Q: What does r²SCAN+rVV10 with HSE06 band edges give for Ga vacancy in Ag3InGa2Se6 (I-4) (site 2b at 0 0 0.5)?
A: The zero phonon line (hole capture at charge -2) is 0.78 eV, the relaxation energy (hole capture at charge -2) is 0.07 eV, the emission peak if radiative (hole capture at charge -2) is 0.71 eV and the emission width at 300 K (hole capture at charge -2) is 0.14 eV.

Task: estimate the r²SCAN+rVV10 result for the (10-2) surface of Hg2SnS2Br2 (P21/c) (ending in S over Hg, S and Sn).
Answer: tensile surface stress averaged over directions 0.1 N/m

Q: What does r²SCAN on a learned potential's paths give for Geᵢ diffusion in cubic magnesium germanide (path: the easiest)?
A: The migration barrier is 1.31 eV.

Q: What does r2SCAN give for the (001) facet of intermetallic ScTaRu₂ (P4/mmm) (outermost layer Ru, subsurface Ta and, on the other side, outermost layer Sc, subsurface Ru)?
A: The mean surface energy is 2.41 J/m² and the mean tensile surface stress averaged over directions is 2.0 N/m.

Task: estimate the r2SCAN result for the (111) facet of L21 AlNbNi₂ (outermost layer half a plane of Al, subsurface Ni).
Answer: outer atoms move out from slab middle (Al) -0.24 Å

Task: estimate the r²SCAN with HSE06 band edges result for the point defect Cu_Zr in CuInZrSe₃ (copper indium zirconium selenide) (Cmcm) (under the most favorable growth conditions for the defect) (remark: further charges may be stable).
Answer: formation energy with Fermi level in mid gap 1.05 eV

Q: What does r2SCAN give for the (001) facet of Mg(OH)F (magnesium hydroxyfluoride) (Pnma) (outermost layer H, subsurface half a plane of F, O and 2 Mg, from the bulk band edges)?
A: The electron affinity is 1.13 eV.

Task: estimate the r²SCAN with HSE06 band edges result for the point defect Mg_Ga in Sr₃Ga₄O₉ (strontium gallium oxide) (P1̄) (2i, frac. coords. 0.39 0.17 0.8, growth conditions minimizing the defect's E_form) (remark: further charges may be stable).
Answer: formation energy with Fermi level at valence band top (charge +1) 1.41 eV, formation energy with Fermi level at valence band top (charge 0) 1.37 eV and formation energy with Fermi level at valence band top (charge -1) 2.90 eV

Q: What does HSE06 give for the (001) facet of MgSnP₂ (magnesium tin phosphide) (I4̄2d) (outermost layer half a plane of P, subsurface MgSn, from the bulk band edges)?
A: The electron affinity is 3.81 eV.

Task: estimate the r2SCAN result for the (001) facet of intermetallic NbMo₇ (P4/mmm) (outermost layer half a plane of NbMo, subsurface 2 Mo).
Answer: outer atoms move out from slab middle (Nb) -0.14 Å and outer atoms move out from slab middle (Mo) -0.26 Å

Task: estimate the r2SCAN result for RbLaO₂ (rubidium lanthanum oxide) (R3̄m).
Answer: energy above hull 0.0 meV/atom, cohesive energy 5.42 eV/atom and density 5.38 g/cm³

Task: estimate the r²SCAN with HSE06 band edges result for the point defect Oᵢ in cristobalite-type boron phosphate (I4̄) (remark: further charges may be stable).
Answer: transition level above valence band (+1/0) 1.68 eV, transition level below conduction band (+1/0) 7.84 eV, transition level above valence band (0/-1) 4.81 eV, transition level below conduction band (0/-1) 4.71 eV, transition level above valence band (-1/-2) 6.14 eV and transition level below conduction band (-1/-2) 3.37 eV

Task: estimate the r²SCAN+rVV10 with HSE06 band edges result for the point defect Fe_Zn in In₂ZnSe₂S₂ (P1).
Answer: unpaired electrons (charge +1) 5 and unpaired electrons (charge 0) 4

Q: What does r2SCAN give for the Cu_Fe–Fe_Cu double antisite in FeCuSb (iron copper antimonide) (P4/nmm) (charge: 0)?
A: The energy to exchange two nearby atoms is 0.39 eV.

Task: estimate the r²SCAN+U result for the (110) facet of Ni₂Te₃O₈ (C2/c) (outermost layer O, subsurface Ni).
Answer: moment within spheres of topmost atoms (Ni) 1.61 μB

Task: estimate the HSE06 result for the point defect C_O in Ca₃WO₆ (tricalcium tungstate) (R3̄) (18f site at (0.03, 0.19, 0.4)) (remark: further charges may be stable).
Answer: transition level above valence band (+4/+2) 2.49 eV, transition level below conduction band (+4/+2) 2.39 eV, transition level above valence band (+2/+1) 2.97 eV, transition level below conduction band (+2/+1) 1.91 eV, transition level above valence band (+1/0) 3.42 eV and transition level below conduction band (+1/0) 1.45 eV